{"compound": "Zn4PoTe2Se", "space_group": "No. 82", "method": "the study of doping limits (r2SCAN, against HSE06's band edges)", "p-type pinning level E_pin − E_VBM [eV]": -0.32, "n-type doping limit below the conduction band minimum [eV]": -0.06}
{"compound": "NaLiMgZn2Sn2S8", "space_group": "P-4", "method": "the study of doping limits (r2SCAN, against HSE06's band edges)", "p-type pinning level E_pin − E_VBM [eV]": 1.54, "n-type doping limit below the conduction band minimum [eV]": 0.56, "lower of the n-type and p-type doping limits [eV]": 0.56}
{"compound": "Mg3ZnTeSe3", "space_group": "No. 156", "method": "the study of doping limits (r2SCAN+rVV10, against HSE06's band edges)", "p-type pinning level E_pin − E_VBM [eV]": -0.44, "n-type doping limit below the conduction band minimum [eV]": 0.21, "max(n-type doping limit below CBM, p-type doping limit above VBM) [eV]": 0.21}
{"compound": "K2PtS", "space_group": "No. 63", "method": "the study of doping limits (r2SCAN, against HSE06's band edges)", "p-type pinning level E_pin − E_VBM [eV]": -2.68, "n-type doping limit below the conduction band minimum [eV]": 1.22}
{"compound": "Ga2TeSe", "space_group": "No. 51", "method": "the study of doping limits (r2SCAN+rVV10, against HSE06's band edges)", "p-type pinning level E_pin − E_VBM [eV]": -0.77}
{"compound": "CsYO2", "space_group": "P63/mmc", "method": "the study of doping limits (r2SCAN, against HSE06's band edges)", "p-type pinning level E_pin − E_VBM [eV]": 0.51, "n-type doping limit below the conduction band minimum [eV]": 0.99}
{"compound": "ilmenite-type CdGeO3", "method": "the study of doping limits (r2SCAN, against HSE06's band edges)", "p-type pinning level E_pin − E_VBM [eV]": 1.36, "n-type doping limit below the conduction band minimum [eV]": -0.69}
{"compound": "PbO", "space_group": "No. 57", "method": "the study of doping limits (r2SCAN+rVV10, against HSE06's band edges)", "p-type pinning level E_pin − E_VBM [eV]": 0.68, "n-type doping limit below the conduction band minimum [eV]": -0.04}
{"compound": "MgCd3TeS3", "space_group": "P3m1", "method": "the study of doping limits (r2SCAN+rVV10, against HSE06's band edges)", "p-type pinning level E_pin − E_VBM [eV]": -0.81, "n-type doping limit below the conduction band minimum [eV]": -0.24}
{"compound": "tetragonal AgI", "method": "the study of doping limits (r2SCAN+rVV10, against HSE06's band edges)", "p-type pinning level E_pin − E_VBM [eV]": -0.12, "n-type doping limit below the conduction band minimum [eV]": 1.06}
{"compound": "KInO2", "space_group": "No. 33", "method": "the study of doping limits (r2SCAN, against HSE06's band edges)", "p-type pinning level E_pin − E_VBM [eV]": 0.78, "n-type doping limit below the conduction band minimum [eV]": -1.11}
{"compound": "tetragonal BiOCl", "space_group": "No. 129", "method": "the study of doping limits (r2SCAN+rVV10, against HSE06's band edges)", "p-type pinning level E_pin − E_VBM [eV]": 0.93, "n-type doping limit below the conduction band minimum [eV]": 0.21}